Crystal & Symmetry & Theory & Result \\
\hline
AgAlSn & #216 & DFT (r2SCAN) & density 6.415 g/cm³; mean distance to the nearest neighbour 2.773 Å; lattice constant a 6.403 Å; mean distance from the Ag site to its 8 nearest neighbours 2.773 Å \\
Ti2WNbC4 & #99 & DFT (r2SCAN) & density 8.335 g/cm³; mean distance to the nearest neighbour 2.132 Å; lattice constant a 3.100 Å; lattice constant c 8.718 Å; mean distance from the W site to its 6 nearest neighbours 2.189 Å \\